Simulation summary

Task: estimate the PBEsol at r2SCAN's lattice result for a defect pair of substitutional Si on the In site and an In vacancy defect in InP (C1-symmetric defect with net charge -1).
Answer: mean distance from Si to 4 P neighbours (for the defect's Si, 64-site cell, one k-point) 2.320 Å